| Formula | Functional | Remark | Result |
|---|---|---|---|
| hydrogen interstitial (H_i) in amorphous In-Hf oxide with In:Hf = 5:1 | HSE06 (relaxed in HSE06) | a learned potential made the glass; the activation energy is too high, to judge by measurements on In-Ga-Zn oxides | sample-to-sample standard deviation of the long-range migration barrier out of the deepest site, charge state +1 0.14 eV |
| an O vacancy in amorphous Ga-Zn oxide (Ga:Zn = 5:1) | DD-PBE0 | a learned potential made the glass; not checked against measurements | sample-to-sample standard deviation of the long-range migration barrier out of the deepest site, charge state +2 0.21 eV |